First-principles data

compound; system; method; remark; result
amorphous In-Ga-Zn oxide (In:Ga:Zn = 10:1:1); "O atom (bonded to 3 In and 1 Ga; to 2 In and 1 Ga without the defect; 3.18 Å from the defect) at an O vacancy holding one H (charge +1; as H on metal; the missing O was bonded to 3 In; nearest metals In at 2.1 Å, In at 2.3 Å, In at 2.4 Å, In at 2.9 Å and Zn at 3.2 Å)"; r2SCAN meta-GGA; "not checked against measurements; a learned potential made the glass; without the cell's charged background, about 0.2 eV higher per unit of positive charge; with the core hole its sign may differ"; "initial-state chemical shift of the O 1s binding energy from its mean in the defect-free film 0.48 eV; initial-state contribution to the O 1s binding energy shift, referenced to the same atom with no defect present 0.24 eV"
AsH2 + O⁺ + 2e⁻ channel in the electron ionization of gas-phase As(O)H2; -; B2GP-PLYP-D3(BJ)//ωB97X-D3(BJ); not checked against measurements; thermochemical threshold Eth(0 K) 16.81 eV